Simulation summary

Within PET-OMat-S (machine-learned potential), the (11-20) surface of CoNiCu (space group P3m1) (6.2 Å film) is found to have a surface energy of 2.18 J/m².
Within DFT-r2SCAN, the (101) surface of ThCr2Si2-type BaRh2As2 (space group I4/mmm) (3.8 Å film) is found to have a surface energy of 1.00 J/m².
Within DFT-PBE, rock-salt LuN(1 1 0) (thickness t = 10.1 Å) is found to have a surface energy of 2.47 J/m².
Within DFT (LDA), α-quartz GeO2(0001) (thickness t = 7.7 Å) (remark: doubtful: it includes the strain energy of another functional's geometry) is found to have a surface energy of 0.79 J/m².
Within DFT-PBEsol, Mg2Hg2ZnTe5(0 1 0) (space group Cm, #8) (thickness t = 6.8 Å) is found to have a surface energy of 0.29 J/m².
NaBiF4(11-20) (space group R-3m, #166) (thickness t = 8.2 Å) was studied in DFT-PBE, where its surface energy equals 0.23 J/m².
Mg2AgSn2(0 0 1) (space group I4_1/amd, #141) (thickness t = 5.2 Å) was studied in PET-OMat-S (machine-learned potential), where its surface energy equals 0.64 J/m².
AlNb2(11-20) (space group P6_3/mmc, #194) (thickness t = 9.3 Å) was studied in DFT-PBE (remark: doubtful: it includes the strain energy of another functional's geometry), where its surface energy equals 2.06 J/m².
The (001) surface of orthorhombic NiGe (space group Pnma) (8.6 Å film) was studied in MACE-MPA-0 (machine-learned potential), where its surface energy equals 1.24 J/m².
Within MACE-MPA-0+D3(BJ) (machine-learned potential), the (10-10) surface of In6P3SbAs2 (space group P31m) (6.4 Å film) is found to have a surface energy of 0.64 J/m².
Within DFT-PBEsol, Zr2Au(1 0 1) (space group I4/mmm, #139) (thickness t = 12.6 Å) is found to have a surface energy of 1.93 J/m².
Within r²SCAN+rVV10, Pt3Hg(1 1 1) (space group Pm-3m, #221) (thickness t = 9.3 Å) (remark: doubtful: it includes the strain energy of another functional's geometry) is found to have a surface energy of 1.45 J/m².